{"formula": "zincblende Ge0.5Si0.5", "case": "Er at the Si position (Er_Si), ordered model, charge +1, Er relaxed off the site", "xc": "r²SCAN", "remark": "rough, as its electronic state depends on the k-points", "interatomic distance between Er and the closest of the germanium atoms neighboring it or its unrelaxed position [angstrom]": 2.67, "erbium–germanium separation (2nd closest Ge atom neighbouring Er or its initial position) [angstrom]": 2.70, "Er···Ge contact distance for the 3rd to 4th closest of the Ge atoms adjacent to Er or to its site before relaxation [angstrom]": 2.82}